Calculated properties

β-cadmium(II) oxalate, B incorporated on the C sublattice, on 1 of 8 sublattice sites
functional: PBEsol
net spin moment of the cell: 1 μB
largest spin moment on one atom: 0.121 μB

CdZnSSe (space group P-4m2), Cu substituting for Zn (next to 4 S), 1 in 8
functional: OFR2
net spin moment of the cell: 0.989 μB
largest spin moment on one atom: 0.347 μB

In4Ga2Te3Se3 (space group P3m1), neutral Ga-on-Se antisite (site 2 of 3), simulation box of 36 atoms
functional: r2SCAN+rVV10
net spin moment of the cell: 1 μB
largest spin moment on one atom: 0.180 μB

CuZnF5 (space group C2/c), Cl substituting for F (site 1 of 3), 1 in 20
functional: r2SCAN
remark: not the ground state
net spin moment of the cell: 7.996 μB
largest spin moment on one atom: 1.224 μB

pyrite-type SiN2, Au incorporated on the Si sublattice, on 1 of 8 sublattice sites
functional: r2SCAN
net spin moment of the cell: 1 μB
largest spin moment on one atom: 0.361 μB

MgSc6SnN8 (space group P-42m), neutral vacancy on the N sublattice (next to 3 Sc and 1 Sn), simulation box of 32 atoms
functional: r2SCAN
net spin moment of the cell: 1 μB
largest spin moment on one atom: 0.104 μB

MnZnTi2O6 (space group R3), Cd incorporated on the Zn sublattice, on 1 of 4 sublattice sites
functional: PBEsol
net spin moment of the cell: 20 μB
largest spin moment on one atom: 4.047 μB

Li3NpO4 (space group Fmmm), Ca incorporated on the Li sublattice (site 1 of 3), on 1 of 12 sublattice sites
functional: r2SCAN
net spin moment of the cell: 9 μB
largest spin moment on one atom: 2.117 μB

Rb2Sb2Al2O7 (space group P-3m1), F incorporated on the O sublattice (5-fold site), on 1 of 14 sublattice sites
functional: r2SCAN+D4
net spin moment of the cell: 1.002 μB
largest spin moment on one atom: 0.310 μB

BaCuP2O7 (space group P-1), K incorporated on the Ba sublattice, on 1 of 4 sublattice sites
functional: r2SCAN
net spin moment of the cell: 3 μB
largest spin moment on one atom: 0.620 μB

In8As5Sb3 (space group Pm), Ti substituting for In (site 8 of 8), 1 in 16
functional: r2SCAN
net spin moment of the cell: 0.926 μB
largest spin moment on one atom: 0.817 μB

In6PAs5 (space group R3), neutral As-on-In antisite (site 4 of 4), simulation box of 48 atoms
functional: r2SCAN+D4
net spin moment of the cell: 0.000 μB
largest spin moment on one atom: 0.000 μB

MnTe2 (space group P-3m1), Ti substituting for Mn, 1 in 9
functional: HSE03
remark: doubtful: the k-mesh, or the interpolation on it, may be too coarse
net spin moment of the cell: 26.02 μB

NaMoCl6 (space group R-3), neutral Na vacancy, 32-atom cell
functional: HSE06
net spin moment of the cell: 3 μB
largest spin moment on one atom: 0.845 μB

ScAlO3 perovskite (space group Pnma), C substituting for O (site 1 of 2), 8.33% C
functional: PBEsol+SOC
net spin moment of the cell: 1.999 μB
largest spin moment on one atom: 0.709 μB
largest orbital moment on one atom, in size: 0.001 μB

MgVO3 (space group Cmcm), In substituting for Mg, 1 in 6
functional: r2SCAN+rVV10
net spin moment of the cell: 7 μB
largest spin moment on one atom: 0.934 μB

K2NaInBr4 (space group P2/m), Pb incorporated on the In sublattice, on 1 of 4 sublattice sites
functional: PBEsol
net spin moment of the cell: 1 μB
largest spin moment on one atom: 0.371 μB

ZnBi2F12, neutral vacancy on the F sublattice (site 1 of 6) in a sheet, simulation box of 30 atoms
functional: PBEsol
remark: doubtful
net spin moment of the cell: 0.500 μB
largest spin moment on one atom: 0.091 μB

Cs2NaFeBr6 (space group I4/mmm), Ba incorporated on the Cs sublattice, on 1 of 6 sublattice sites
functional: PBEsol
remark: not the ground state
net spin moment of the cell: 14 μB
largest spin moment on one atom: 3.766 μB

Ba2GaNbO6 (space group P4/mmm), neutral vacancy on the Ba sublattice, simulation box of 30 atoms
functional: r2SCAN+D3(BJ)-ATM
net spin moment of the cell: 2 μB
largest spin moment on one atom: 0.334 μB

Ga7Te10 (space group R32), vanadium incorporated on the Te sublattice (site 4 of 5), on 1 of 20 sublattice sites
functional: r2SCAN+rVV10
net spin moment of the cell: 3 μB
largest spin moment on one atom: 2.397 μB

Cs2US4 (space group I4/mmm), Ta substituting for U, 1 in 5
functional: PBEsol+U
remark: doubtful
net spin moment of the cell: 0.260 μB
largest spin moment on one atom: 0.024 μB

YInAl2N4 (space group I-4), neutral N vacancy, 40-atom cell
functional: r2SCAN
net spin moment of the cell: 1 μB
largest spin moment on one atom: 0.056 μB

NaCl-type tin(II) selenide, Nb incorporated on the Sn sublattice, 6.25% Nb doping
functional: SCAN+rVV10
net spin moment of the cell: 3 μB
largest spin moment on one atom: 1.942 μB

Y2VAsO8 (space group I-4m2), neutral Y vacancy (site 1 of 2), 36-atom cell
functional: PBEsol
net spin moment of the cell: 3.001 μB
largest spin moment on one atom: 0.326 μB

1T-platinum(IV) sulfide, Na incorporated on the Pt sublattice, on 1 of 9 sublattice sites
functional: PBE0
remark: doubtful
net spin moment of the cell: 0.000 μB
largest spin moment on one atom: 0.000 μB

rutile-type silicon dioxide, Na incorporated on the Si sublattice, 25% Na doping
functional: PBEsol+SOC
net spin moment of the cell: 3 μB
largest spin moment on one atom: 0.582 μB
largest orbital moment on one atom, in size: 0.003 μB

BaAlBO3F2 (space group P63/m), neutral vacancy on the F sublattice, simulation box of 48 atoms
functional: r2SCAN
net spin moment of the cell: 1 μB
largest spin moment on one atom: 0.041 μB

InAl4P2As3 (space group I-4m2), Cd substituting for In, 1 in 5
functional: HSE06
remark: doubtful
net spin moment of the cell: 1 μB

Zn2Si33C35 (space group R3), far pair
functional: optPBE-vdW
remark: doubtful: the moment doesn't fit the electron count, so bands are partly filled on this k-mesh
net spin moment of the cell: 2.801 μB
largest spin moment on one atom: 0.151 μB

zinc metasilicate (space group R3m), N incorporated on the O sublattice (site 1 of 3), 16.7% N doping
functional: SCAN
net spin moment of the cell: 1 μB
largest spin moment on one atom: 0.569 μB

magnesium metagermanate ilmenite, As incorporated on the Ge sublattice, on 1 of 8 sublattice sites
functional: PBEsol
net spin moment of the cell: 0.995 μB
largest spin moment on one atom: 0.182 μB